amorphous HfO2 with 6.7 OH per nm², reaction [C6H5N]H* + Hf(NMe2)4 → [C6H5N]Hf(NMe2)3* + HNMe2 (Hf(NMe2)4 = tetrakis(dimethylamido)hafnium) at a full inhibitor layer of aniline (bound by aniline + OH* → C6H6N* + H2O; 4.2 per nm²), less one molecule per cell,, 1.19 nm² cell, gas at 10 Pa | transition-state theory on HSE06-D3(BJ)//r2SCAN+rVV10 (remark: not checked against measurements; one patch of a glass that a learned potential made; with estimated vibrations) | log10 of the net rate per site in s⁻¹ at 150 °C, ignoring competing reactions: -11.2 | log10 of the net rate per site in s⁻¹ at 250 °C, ignoring competing reactions: -10.2 | log10 of the net rate per site in s⁻¹ at 350 °C, ignoring competing reactions: -9.5
adsorbed CO on the (10-15) surface of ruthenium, A = 1.35 nm² | optB88-vdW//rev-vdW-DF2 | average binding energy per adsorbate at 0.7 per nm², with negative meaning bound: -2.03 eV | average binding energy per adsorbate at 3.0 per nm², with negative meaning bound: -1.98 eV | average binding energy per adsorbate at 5.9 per nm², with negative meaning bound: -1.98 eV | average binding energy per adsorbate at 8.9 per nm², with negative meaning bound: -1.95 eV | average binding energy per adsorbate at 11.8 per nm², with negative meaning bound: -1.77 eV | average binding energy per adsorbate at 14.8 per nm², with negative meaning bound: -1.49 eV
methylated amorphous SiO2 (a model of SiOCH), with 2.8 Si-CH3 and 1.4 OH per nm², carrying the product of O-H* + Ru(cymene)(chd) → O-Ru(cymene)(chd·H)*, reaction Ru(cymene)(chd·H)* + H2 → RuH(cymene)(chd·H)* + H* (with that H on an atom that held the fragment), supercell area of 1.45 nm² | optB88-vdW//r2SCAN+rVV10 (remark: not checked against measurements; a lower path may exist; one patch of a glass that a learned potential made; the slab may have a lower form) | activation energy from the adsorbed state: 1.01 eV | ΔETS (vs. separated reactants): 0.90 eV
Si(100)-(2×1), with one H on each dimer atom, after replacing 1.7 H per nm² by I, 1.18 nm² cell | r2SCAN+rVV10 (remark: this method missed its lab check on level shifts) | vacuum level shift relative to the unmodified surface, referenced to the electrostatic potential deep in the slab: 0.35 eV
amorphous InGaZnO4 (cooled at 3 K/ps), O atom (bonded to 3 In and 1 Zn; 3.70 Å from the defect) at an O vacancy holding one H (charge -1; as H on metal; the missing O was bonded to 2 Ga and 1 Zn; nearest metals Ga at 1.6 Å, Zn at 1.7 Å, Ga at 2.1 Å, Ga at 3.1 Å and Zn at 3.5 Å) | DFT-r2SCAN (remark: not checked against measurements; a learned potential made the glass; it may ionize in a larger cell; metals trap two of the electrons, and in HSE06 such forms are almost never as stable as charge +1; without the cell's charged background, about 0.2 eV higher per unit of positive charge; with the core hole its sign may differ) | initial-state ΔBE(O 1s) vs. the O mean in the defect-free film: -0.05 eV | initial-state O 1s core-level binding energy shift relative to the same atom in the defect-free structure: -0.21 eV
vacancy-compensated Y-doped Pca2₁ HfO2, Y on 6.25% of cation sites and vacancies on 1.56% of O sites, (001)-oriented film, ε = -2% (biaxial), one Hf30Y2O63 special quasirandom structure, monodomain, x1 along the long cell axis, x3 along P referenced to fluorite | DFT (LDA) (remark: not checked against measurements) | d33,eff of a clamped film along the film normal: -2.21 pm/V
decomposition of surface-bound BH3 to surface-bound BH2 and H on Mo(110) with 8.0 coadsorbed O atoms per nm², A = 1.12 nm² | rev-vdW-DF2 (remark: this method missed its lab check on clean surfaces' barriers; any barrier to entering the layer is left out) | TS energy vs. gas-phase reactant: -1.81 eV
AlN, phosphorus replacing aluminum, charge state -2, off-center P, phonon-carrier scattering neglected, directionally averaged | HSE06 (partly with r2SCAN force constants) + T-matrix and Boltzmann transport (remark: the same calculation in r2SCAN missed its lab check on dopants that give free carriers; the defect's scattering is probably a little low; rough, as it's largely extrapolated to long waves) | lattice thermal conductivity at 300 K for a defect concentration of 1 × 10²¹ cm⁻³: 27.8 W/(m·K)
the gas-phase abstraction SiH(CH3)3 + OH → SiH(CH2)(CH3)2 + H2O | ωB97X-D3(BJ) | interatomic distance R(O-H) of the newly created bond in the second product: 0.96 Å | second-product Mayer bond order for the newly created O–H bond: 1.00 | Hirshfeld atomic charge of O in the second reaction product: -0.33 e
single Cu adatom on the Rh(110) surface | transition-state theory on r2SCAN+rVV10 with PBEsol's prefactor (remark: this method missed its lab check on barriers; the slab's magnetism may be an artefact) | hopping rate per path in the easiest direction at 25 °C: 12000 s⁻¹ | hopping rate per path in the easiest direction at 100 °C: 580000 s⁻¹ | hopping rate per path in the easiest direction at 250 °C: 4.7e+07 s⁻¹ | hopping rate per path in the easiest direction at 400 °C: 5.3e+08 s⁻¹
pristine Cu(111), tetrakis(dimethylamido)hafnium adsorbed on a full inhibitor layer of trichloro(propyl)silane (bound by Si(nPr)Cl3 → SiC3H7Cl2* + Cl*; 2.0 per nm²), 1.48 nm² supercell, gas pressure 10 Pa | transition-state theory on optB88-vdW//r2SCAN+rVV10 (remark: not checked against measurements; with estimated vibrations) | log10 of the equilibrium fractional coverage by the intact molecule at 250 °C, ignoring reactions: -7.2
gas-phase reaction SnCl2(OH2) → SnCl2 + H2O | ωB97M-V//PBE0-D3(BJ) (remark: not checked against measurements) | reaction enthalpy for bond cleavage at 298 K: 65.6 kJ/mol | Gibbs energy change on reaction at 298 K and 1 bar: 26 kJ/mol | Gibbs energy change on reaction at 500 K and 1 bar: -1 kJ/mol | Gibbs energy change on reaction at 700 K and 1 bar: -27 kJ/mol
Zn-Si co-doped wurtzite GaN with 16.7% Zn and 16.7% Si on the cation sites, (0001)-oriented film at -2% biaxial strain, single Ga32Zn8Si8N48 special quasirandom structure, monodomain | DFT-r2SCAN (remark: the same calculation in r2SCAN+rVV10 missed its lab check) | d33,eff of a clamped film along the film normal: 1.02 pm/V
Nb4CoSi in P4/mcc, r2SCAN structure | HSE06 + Boltzmann transport with a constant mean free path (remark: the same calculation in r2SCAN missed its lab check; a component's sign depends on the scattering that is assumed) | low-field ordinary Hall constant at 295 K for a field applied along the a direction (positive if hole-like): 2.39 ×10⁻¹⁰ m³/C | low-field ordinary Hall coefficient RH at 295 K for B ∥ c: 3.00 ×10⁻¹⁰ m³/C | direction-averaged ordinary low-field Hall coefficient RH at 295 K (negative for electrons): 2.59 ×10⁻¹⁰ m³/C
the gas-phase dissociative electron attachment e⁻ + BH2(vinyl) → BH2⁻ + C2H3 | r2SCAN-D4//ωB97X-D3(BJ) (remark: not checked against measurements; a ground state's spin is unsure) | thermochemical reaction threshold ΔE(0 K): 4.21 eV
SiCl3I* on Si-terminated C54-TiSi2(111) | detailed balance with unit sticking on rev-vdW-DF2 (remark: this method missed its lab check on binding energies) | log₁₀ of the desorption rate coefficient in s⁻¹ at 200 °C: 12.4 | log₁₀ of the desorption rate coefficient in s⁻¹ at 300 °C: 13.1 | log₁₀ of the desorption rate coefficient in s⁻¹ at 400 °C: 13.5
non-crystalline In–Ga–Zn oxide with [In]:[Ga]:[Zn] = 1:3:2, Ga atom (bonded to 4 O; to 6 O without the defect; 2.21 Å from the defect) at an O vacancy holding one H (charge -1; as H on metal; the missing O was bonded to 2 In, 1 Ga and 1 Zn; nearest metals In at 2.0 Å, In at 2.2 Å, Ga at 2.2 Å, Zn at 2.3 Å and Ga at 3.5 Å) | LAK on r2SCAN geometries (remark: such values missed their lab check; a learned potential made the glass; metals trap two of the electrons, and in HSE06 such forms are almost never as stable as charge +1) | C_Q (e²qQ/h) of ⁷¹Ga: 31.5 MHz
gaseous W(CO)5(NH3), name: amminepentacarbonyltungsten | ωB97X-D3(BJ) | largest ∠C–W–N: 180 degrees
Al at a Ni site of the [001] Σ5 (310) symmetric tilt grain boundary in C1 (CaF2-type) NiSi2, one solute per 0.92 nm² of boundary area | DFT-r2SCAN (remark: not checked against measurements) | E_seg,min (from a substitutional site in bulk NiSi2, negative if bound): -2.14 eV
beta-Ga2O3 in C2/m, W on Ga's site, octahedral Ga site, charge +3, no free-carrier scattering, 1e20 defects/cm³, averaged over directions | HSE06 (partly with r2SCAN force constants) + T-matrix and Boltzmann transport (remark: the same calculation in r2SCAN missed its lab check on dopants that give free carriers; the defect's scattering is probably a little low; the change in the bonds probably reaches beyond the atoms calculated) | lattice thermal conductivity at 300 K with defect scattering from force-constant changes only: 10.2 W/(m·K)
bare NiSi(010), in the setting Pnma, whose b is the shortest axis, C atom (in C5H5; bonded to H and 2 C, and to Ni of the surface; one of 4 alike) of reacted MgCp2 (split into C5H5Mg (on Ni) and C5H5 (on Ni and Si)), coverage 0.89 per nm² | r2SCAN on r2SCAN+rVV10 geometries (remark: the thin slab distorts; the surface is metastable, as it has a lower form; other products may be lower) | Bader effective charge of carbon in the ground state: -0.07 e | atoms-in-molecules (AIM) charge on C with the core vacancy present and its charge counted: -1.24 e | extra electrons in the adsorbate's Bader volumes with the core hole relative to the ground state (overestimate of charge transfer): 0.74 | difference between the highest and lowest initial-state C 1s shifts of like atoms: 0.20 eV
HfO2:Si (Pca2₁, Si on 6.25% of cation sites), coherent with the (111) plane of the polar phase at 0% biaxial strain, in its own most stable orientation, one SQS supercell (Hf30Si2O64) | r2SCAN+rVV10 (remark: not checked against measurements) | shortest pseudocubic lattice parameter: 4.980 Å | second-longest pseudocubic lattice parameter: 5.008 Å | longest edge of the pseudocubic cell: 5.282 Å
Mo(110)/m-HfO2(010)/Mo(110) (+5.6 O/nm²), O atom (bonded to 4 Hf at 2.12 to 2.24 Å; 4.3 Å into the monoclinic HfO2(010) from the electrode's outer plane) in a stack | r2SCAN ΔSCF (remark: atoms' shifts narrowly missed their lab check; one small model of the interface; the shift's zero is unsure by a few tenths of an eV) | oxygen 1s binding energy minus its average over the monoclinic HfO2(010) region 3 to 5.5 Å away from the metal: 0.07 eV
orthorhombic CuBi in Pmma, crystal structure from r2SCAN, cell edges b, a, c in order of increasing length | DFT-r2SCAN (remark: without dispersion, so weakly bound layers or chains may lie too far apart) | ballistic conductance per unit area across the (001) plane: 0.124 ×10¹⁵ S/m² | ballistic conductance per unit area across the (100) plane: 0.520 ×10¹⁵ S/m² | ballistic conductance per unit area across the (010) plane: 0.422 ×10¹⁵ S/m² | ballistic conductance per unit area across the (110) plane: 0.461 ×10¹⁵ S/m² | ballistic conductance per unit area across the (101) plane: 0.452 ×10¹⁵ S/m² | ballistic conductance per unit area across the (011) plane: 0.387 ×10¹⁵ S/m²
initially bare TiN(100), then modified (N replaced by O: 1.4 per nm²), recoil ejection of TiO from the surface, kick along the outward normal to the group TiO as a whole with ligands that it shared with its neighbours, which has 4 Ti-N and 4 O-Ti bonds to the surface and whose Ti lies 0.20 Å below the highest atom, 0.71 nm² cell at 0 K, one trajectory after a recoil of 11.17 eV | r2SCAN molecular dynamics | PE gain (t = 9.22 fs): 1.31 eV | PE gain (t = 19.4 fs): 3.06 eV | PE gain (t = 30.78 fs): 5.07 eV | PE gain (t = 44.48 fs): 6.49 eV | PE gain (t = 60.38 fs): 7.82 eV | PE gain (t = 82.83 fs): 8.75 eV
the gas-phase dissociative electron attachment e⁻ + NiOF → NiO⁻ + F | PBE0-D3(BJ)//ωB97X-D3(BJ) (remark: not checked against measurements; a ground state's spin is unsure) | thermochemical reaction threshold ΔE(0 K): 3.08 eV
tetragonal NbAs in I41md, isolated 0.59 nm thick (001) slab, 4-atomic-layer asymmetric slab, ordered H adsorption on the Nb-terminated top side at 8.3 × 10¹⁴ atoms/cm², 300 K, conduction along the low-conductance in-plane <100> axis | DFT-r2SCAN (remark: not checked against measurements; magnetic here, unlike the bulk, perhaps spuriously; functionals differ widely on its moments; very sensitive to the Fermi level) | ballistic conductance per width G/W at -0.2 eV relative to the Fermi level: 3.42 G₀/nm | ballistic conductance per width G/W at -0.1 eV relative to the Fermi level: 3.01 G₀/nm | ballistic conductance per width G/W at +0.1 eV relative to the Fermi level: 1.60 G₀/nm | ballistic conductance per width G/W at +0.2 eV relative to the Fermi level: 2.09 G₀/nm
two-atom system of uncharged Ru and Sn in free space, lowest unrestricted SCF solution located | scalar-relativistic CCSD(T) (remark: unlike r2SCAN's) | excess of α over β electrons at an interatomic distance of 1 Å: 0.00 | excess of α over β electrons at an interatomic distance of 1.1 Å: 0.00 | excess of α over β electrons at an interatomic distance of 1.2 Å: 0.00 | excess of α over β electrons at an interatomic distance of 1.5 Å: 2
second transition state in the aqueous cleavage of the Si-N bond of SiH3-NHSiH3 (a cluster model of hydrogen-rich nitride or polysilazane) by HF, 3 further explicit waters, etchant at 1 mol/L, associative path; at this point: Si-N breaks | ωB97M-V/SMD//B3LYP-D4 | WBI(Si–N_leaving): 0.09 | IAO charge on the central Si atom: 1.07 e | leaving-nitrogen IAO charge: -1.02 e
three-step thermal ALD of Ir on the Ir(111) surface with sequential IrCl(CO)3, HI and H2 exposures, doses: 10 Pa for 2 s then 100 Pa for 10 s then 100 Pa for 10 s, with 5 s purges | a mean-field microkinetic model on optB88-vdW//rev-vdW-DF2 (worse than guessing on published processes) (remark: this model missed its lab check; the model has no sink for the precursor's carbon, so any that stays limits growth; no sign that the precursor is stable) | upper bound of the ALD temperature window, 50–400 °C scan: 250 °C
AlH(CH3)I on Al-terminated Al3Ti(110) | detailed balance with unit sticking on optB88-vdW//rev-vdW-DF2 (remark: the same calculation in rev-vdW-DF2 missed its lab check on binding energies) | log₁₀ of the desorption rate coefficient in s⁻¹ at 200 °C: -2.0 | log₁₀ of the desorption rate coefficient in s⁻¹ at 300 °C: 1.3 | log₁₀ of the desorption rate coefficient in s⁻¹ at 400 °C: 3.7
freestanding (001)-oriented Hf0.5Zr0.5O2 thin film 6 cation layers thick, cut from the ferroelectric orthorhombic Pca2_1 phase, 1×2 slab, polar along c, layer-by-layer Hf/Zr ordering, each 53 Å² cell carrying 1 added F⁻ on its positive face and 1 F in place of O on its negative face | PBEsol on r2SCAN+rVV10 geometries (remark: not checked against measurements) | energy of the uncleaved crystal above the bulk monoclinic phase (space group P21/c): 55.8 meV per cation | E_vac(P+ face) − E_vac(P− face): -0.09 eV